{"compound": "Hf3C2O", "space_group": "C2/m", "system": "(310) surface", "method": "PBEsol", "surface energy [J/m²]": 1.9}